Relaxed structures from a DFT study of interstitial Fe in Al4Sb3As (P-43m)

They can include metastable forms and reference structures, such as a clean host or a free molecule. Learned potentials proposed many of the starting structures, and made any amorphous part.

A periodic cell (Al24As6FeSb18, charge -4, net moment 2 μB), relaxed in DD-RSH-CAM with forces of up to 0.15 eV/Å left:
49
Lattice="-6.0351 -6.0351 6.0351 -6.0351 6.0351 6.0351 -6.0351 0 -12.0703" pbc="T T T"
Al -7.489 1.392 -7.575
Sb -9.076 -2.858 -6.086
As -6.037 0.033 -6.059
Sb -9.147 2.838 -6.137
Al -10.668 -4.694 -4.718
Al -7.499 -1.381 -4.599
Al -10.697 1.368 -4.61
Al -4.592 1.459 -4.607
Sb -12.06 -3.078 -3.101
Sb -6.103 -3.049 -3.062
Sb -3.04 -0.058 -3.09
Sb -12.112 2.976 -3.05
Sb -9.107 -0.008 -2.996
Sb -6.055 3.003 -3.038
Al -13.67 1.385 -1.586
Al -10.668 -1.535 -1.483
Al -4.623 -1.459 -1.491
Al -7.507 1.444 -1.466
Al -10.715 4.492 -1.411
Al -15.843 -0.679 -0.644
Sb -9.059 -3.019 -0.012
As -12.04 0.004 -0.012
As -6.061 -0.019 -0.034
Sb -9.041 3.014 0.007
Fe -14.27 0.781 0.799
Al -13.661 -1.625 1.37
Al -7.499 -1.444 1.434
Al -10.616 1.452 1.434
Al -4.707 1.48 1.456
Al -7.404 4.471 1.507
Sb -3.059 -0.032 2.923
Sb -6.062 -3.062 2.968
Sb -9.067 -0.007 3.007
Sb -5.827 3.153 3.148
Sb -15.132 -0.048 3.166
Al -7.436 1.509 4.448
Al -7.528 -4.646 4.526
Al -4.679 -1.407 4.498
Al -10.635 -1.47 4.569
Al -13.514 1.43 4.635
Sb -9.095 -3.09 5.976
As -12.089 -0.054 6.031
As -6.125 -0.023 5.971
Sb -9.089 2.974 5.951
As -6.155 5.949 5.969
Al -7.502 -1.527 7.4
Al -10.646 1.416 7.412
Al -7.541 4.517 7.43
Sb -9.133 -0.124 8.902

A periodic cell (Al24As6FeSb18, charge -3, net moment 1 μB), relaxed in DD-RSH-CAM with forces of up to 0.12 eV/Å left:
49
Lattice="-6.0351 -6.0351 6.0351 -6.0351 6.0351 6.0351 -6.0351 0 -12.0703" pbc="T T T"
Al -7.496 1.376 -7.57
Sb -9.072 -2.879 -6.096
As -6.044 0.008 -6.057
Sb -9.162 2.83 -6.148
Al -10.677 -4.675 -4.679
Al -7.506 -1.395 -4.599
Al -10.701 1.362 -4.611
Al -4.599 1.438 -4.598
Sb -12.079 -3.059 -3.078
Sb -3.025 -0.057 -3.086
Sb -12.103 2.993 -3.059
Sb -9.101 -0.011 -3.003
Sb -6.059 3.011 -3.044
Al -13.642 1.386 -1.613
Al -10.655 -1.518 -1.481
Al -4.614 -1.463 -1.493
Al -7.501 1.441 -1.469
Al -10.705 4.503 -1.412
Al -15.858 -0.682 -0.648
Sb -9.071 -3.027 -0.002
As -12.034 -0.006 -0.014
As -6.06 -0.022 -0.04
As -0.117 -0.041 -0.042
Sb -9.04 3.014 0.001
Fe -14.273 0.761 0.788
Al -13.68 -1.639 1.365
Al -7.504 -1.447 1.425
Al -10.598 1.436 1.431
Al -4.709 1.482 1.452
Al -7.399 4.464 1.504
Sb -3.069 -0.033 2.926
Sb -6.063 -3.061 2.962
Sb -9.059 -0.009 3.014
Sb -12.125 2.981 2.972
Sb -5.813 3.152 3.15
Sb -15.128 -0.053 3.163
Al -7.428 1.518 4.448
Al -7.53 -4.623 4.53
Al -4.677 -1.419 4.508
Al -10.647 -1.462 4.565
Al -13.519 1.423 4.63
Sb -9.109 -3.086 5.974
As -12.094 -0.042 6.034
As -6.124 -0.023 5.978
Sb -9.078 2.972 5.951
Al -7.517 -1.525 7.398
Al -10.644 1.426 7.412
Al -7.538 4.532 7.429
Sb -9.133 -0.11 8.904

A periodic cell (Al24As6FeSb18, charge +3, net moment 5 μB), relaxed in DD-RSH-CAM:
49
Lattice="-6.0351 -6.0351 6.0351 -6.0351 6.0351 6.0351 -6.0351 0 -12.0703" pbc="T T T"
Al -7.483 1.426 -7.499
As -5.996 0.018 -6.08
Sb -9.055 -3.03 -6.027
Sb -9.035 2.986 -6.034
Al -10.697 -4.678 -4.658
Al -7.408 -1.39 -4.644
Al -10.637 1.417 -4.619
Al -4.57 1.433 -4.601
Sb -12.065 -3.024 -3.036
Fe -9.033 -3.023 -3.034
Sb -15.066 -0.016 -3.014
Sb -9.038 0 -3.025
Sb -3.01 -0.014 -3.043
Sb -12.059 2.983 -3.028
Sb -6.022 2.984 -3.03
Al -13.508 1.43 -1.454
Al -10.617 4.582 -1.461
Al -10.668 -1.392 -1.411
Al -4.574 -1.422 -1.433
Al -7.44 1.419 -1.432
Sb -9.022 -3.027 -0.028
As -12.082 0.018 0.023
As -5.996 0.006 0.005
Sb -9.046 2.988 -0.019
Al -13.494 -1.455 1.439
Al -7.433 -1.431 1.419
Al -10.598 1.424 1.445
Al -4.564 1.444 1.46
Al -7.468 4.566 1.455
Sb -6.022 -3.036 3.005
Sb -15.074 -0.001 3.005
Sb -9.031 -0.035 2.999
Sb -3.015 -0.035 3.015
Sb -12.047 3.01 3.017
Sb -6.022 2.99 3.009
Al -7.478 -4.59 4.573
Al -10.59 -1.467 4.575
Al -4.61 -1.433 4.597
Al -13.419 1.357 4.639
Al -7.482 1.444 4.556
Al -4.572 4.564 4.56
Sb -9.036 -3.046 6.037
As -6.046 0.006 6.009
Sb -9.044 2.992 6.014
As -6.062 5.975 5.981
As -12.014 -0.059 6.067
Al -7.469 -1.423 7.447
Al -10.598 1.444 7.479
Al -7.487 4.57 7.476

A periodic cell (Al24As6FeSb18, net moment 4 μB), relaxed in DD-RSH-CAM:
49
Lattice="-6.0351 -6.0351 6.0351 -6.0351 6.0351 6.0351 -6.0351 0 -12.0703" pbc="T T T"
Sb -9.036 -0.001 -9.051
Al -7.466 1.456 -7.486
Sb -9.082 -2.999 -6.06
As -6.03 0.022 -6.037
Sb -9.042 3.012 -6.036
Al -10.627 -4.617 -4.616
Al -7.474 -1.461 -4.599
Al -13.506 -1.436 -4.592
Al -10.623 1.452 -4.592
Al -4.577 1.466 -4.61
Sb -12.044 -3.004 -3.016
Fe -9.052 -3.022 -3.014
Sb -6.017 -3.01 -2.994
Sb -15.08 -0.01 -3.008
Sb -9.068 -0.007 -3.001
Sb -3.014 0.01 -3.035
Sb -12.074 3.018 -3.02
Al -10.693 -1.381 -1.378
Al -4.575 -1.415 -1.437
Al -13.531 1.47 -1.446
Al -7.471 1.451 -1.448
Al -10.641 4.573 -1.429
Sb -9.042 -3.006 -0.037
As -6.02 0.019 0.004
Sb -9.049 3.014 -0.002
As -12.121 0.066 0.057
Al -7.466 -1.439 1.431
Al -13.521 -1.462 1.459
Al -10.614 1.465 1.463
Al -4.57 1.451 1.46
Al -7.481 4.564 1.466
Sb -12.055 -3.018 3.016
Sb -6.041 -3.027 3.008
Sb -15.095 -0.023 3.034
Sb -9.054 -0.017 3.009
Sb -6.034 3.001 3.023
Al -7.478 -4.606 4.583
Al -10.592 -1.474 4.6
Al -4.616 -1.419 4.566
Al -13.466 1.396 4.605
Al -7.498 1.443 4.578
Al -4.585 4.566 4.579
Sb -9.024 -3.032 6.046
As -6.044 0.015 6.031
Sb -9.074 3.005 6.027
As -6.05 5.991 6.016
As -12.04 -0.055 6.067
Al -10.614 1.428 7.493
Al -7.503 4.564 7.471

A periodic cell (Al24As6FeSb18, charge -1, net moment 1 μB), relaxed in DD-RSH-CAM with forces of up to 0.18 eV/Å left:
49
Lattice="-6.0351 -6.0351 6.0351 -6.0351 6.0351 6.0351 -6.0351 0 -12.0703" pbc="T T T"
Sb -9.037 0.009 -9.052
Al -7.475 1.464 -7.484
Sb -9.05 -2.981 -6.045
As -6.032 0.013 -6.041
Sb -9.042 3.044 -6.039
Al -10.627 -4.557 -4.578
Al -13.501 -1.448 -4.595
Al -7.474 -1.427 -4.582
Al -4.558 1.429 -4.595
Al -10.617 1.46 -4.604
Sb -12.05 3.048 -3.052
Sb -12.069 -3 -3.008
Sb -6.034 -3.002 -3.02
Sb -9.065 0.008 -3.024
Sb -3.003 -0.014 -3.014
Sb -5.988 2.944 -2.964
Al -13.5 1.502 -1.498
Al -4.582 -1.451 -1.446
Al -10.629 -1.434 -1.442
Al -7.501 1.421 -1.422
Al -10.624 4.594 -1.448
Sb -9.057 -3.011 -0.007
Fe -14.998 -0.042 -0.033
As -12.092 0.001 0.008
As -6.038 -0.023 0.007
Sb -9.061 3.02 -0.004
Al -1.448 -1.433 1.43
Al -4.577 1.43 1.433
Al -10.638 1.458 1.447
Al -7.486 4.577 1.442
Al -13.429 -1.507 1.541
Al -7.495 -1.454 1.454
Sb -6.042 -3.006 3.025
Sb -15.073 -0.004 3.021
Sb -9.075 -0.008 3.011
Sb -6.061 2.966 2.987
Al -4.651 4.565 4.518
Al -7.486 -4.573 4.585
Al -10.617 -1.449 4.604
Al -4.595 -1.423 4.573
Al -7.51 1.437 4.587
Al -13.506 1.466 4.586
As -6.026 -6.024 6.02
Sb -9.05 -3.011 6.046
As -12.077 -0.006 6.035
As -6.038 0.014 6.028
Sb -9.054 3.02 6.038
Al -10.648 1.468 7.479
Sb -9.061 0.001 9.024
